Computed values

| crystal | symmetry | functional | result | lab value |
|---|---|---|---|---|
| Zr3Pt4Sb4 | Cm, #8 | DFT (r2SCAN) | calculated density 10.04 g/cm³; ΔE vs. competing phases 7 meV atom⁻¹; E_coh 5.54 eV per atom | - |
| Ra2Mn3CuAs3Te | P4/nmm, #129 | DFT (r2SCAN) | calculated density 6.86 g/cm³; ΔE vs. competing phases 63 meV atom⁻¹; E_coh 3.64 eV per atom | - |
| TaVWCrAgAl | P4mm | DFT (r2SCAN) | calculated density 10.52 g/cm³; ΔE vs. competing phases 58 meV atom⁻¹; E_coh 5.20 eV per atom; N(E_F) 0.35 per eV per atom | - |
| Ti5NbTe8 | Pm, #6 | DFT (PBEsol) | calculated density 6.99 g/cm³; ΔE vs. competing phases 29 meV atom⁻¹; N(E_F) 0.75 per eV per atom | - |
| Cu2RhO2F | P21/m, #11 | DFT (r2SCAN) | calculated density 6.34 g/cm³; ΔE vs. competing phases 54 meV atom⁻¹; E_coh 4.24 eV per atom | - |
| ScSi | Fm-3m, #225 | DFT (r2SCAN) | calculated density 2.96 g/cm³; ΔE vs. competing phases 489 meV atom⁻¹; E_coh 4.72 eV per atom; N(E_F) 0.84 per eV per atom | ScSi (CrB type, Cmcm): density = 3.36 g/cm³ |
| MgCoCuZn2As3 | P-3m1, #164 | r2SCAN+rVV10 | calculated density 5.85 g/cm³; ΔE vs. competing phases 186 meV atom⁻¹; E_coh 3.09 eV per atom; N(E_F) 0.28 per eV per atom | - |
| Hf2Si3Bi2 | Pmm2, #25 | r2SCAN+rVV10 | calculated density 9.85 g/cm³; ΔE vs. competing phases 189 meV atom⁻¹; E_coh 5.02 eV per atom; N(E_F) 0.51 per eV per atom | - |
| Ni2Sb2Se5 | I4/mmm, #139 | r2SCAN+rVV10 | calculated density 6.51 g/cm³; ΔE vs. competing phases 275 meV atom⁻¹; E_coh 3.27 eV per atom; N(E_F) 0.59 per eV per atom | - |
| CaAuSb | P63/mmc, #194 | r2SCAN+rVV10 | calculated density 7.91 g/cm³; ΔE vs. competing phases 10 meV atom⁻¹; E_coh 3.84 eV per atom; N(E_F) 0.04 per eV per atom | - |
| Ge5OSe4 | P-3, #147 | r2SCAN+rVV10 | calculated density 5.17 g/cm³; ΔE vs. competing phases 46 meV atom⁻¹; E_coh 3.83 eV per atom | - |
| CsRb2In6 | Imma, #74 | DFT (r2SCAN) | calculated density 5.25 g/cm³; ΔE vs. competing phases 55 meV atom⁻¹; E_coh 2.06 eV per atom; N(E_F) 0.76 per eV per atom | - |
| Sr2Ta2O5(SO4)2 | Cmce | DFT (r2SCAN) | calculated density 4.84 g/cm³; E_coh 5.90 eV per atom | - |
| Mg2O | P4/nmm | DFT (r2SCAN) | calculated density 2.66 g/cm³; E_coh 3.94 eV per atom; N(E_F) 0.147 per eV per atom | - |
| ScZr2NbFe8 | P3m1 | r2SCAN+rVV10 | calculated density 7.37 g/cm³; ΔE vs. competing phases 16 meV atom⁻¹; E_coh 5.34 eV per atom; N(E_F) 0.58 per eV per atom | - |
| TiTc3O12 | R3, #146 | DFT (r2SCAN) | calculated density 4.45 g/cm³; ΔE vs. competing phases 82 meV atom⁻¹; E_coh 5.26 eV per atom; N(E_F) 0.27 per eV per atom | - |